Calculated properties

When B1 MgS is calculated with PBEsol, the theoretical energy gap is 2.73 eV. We ran MACE-MPA-0 (machine-learned potential) on rock-salt ScAs in Fm3̄m ((001)-plane biaxial strain: +2.4%) and found that its ΔE vs. the undeformed cell is 13.73 meV per atom and its direction-averaged in-plane stress σip (positive for tension) is 4.145 GPa. We ran PBEsol on L12 Pt3Sn in Pm-3m and found that its density of states N(E) averaged over approximately EF ± 0.2 eV is 0.309 states/eV per atom, its mean Fermi speed is 3.111 10⁵ m/s, its modulus of rigidity (Hill average) is 69.36 GPa, its polycrystalline Young's modulus (Hill) is 189.2 GPa, its elastic stiffness c11 is 307.1 GPa and its elastic stiffness c12 is 193.5 GPa. When Y₂C in R3̄m (P = 1.5 GPa) is calculated with PBEsol, the relative volume variation is -2.317 %.